rocksalt lead monosulfide, +3% [110] uniaxial strain, lateral dimensions fixed / LDA / ΔE vs. the undeformed cell 7.342 meV atom⁻¹ / uniaxial stress σ (positive in tension) 3.098 GPa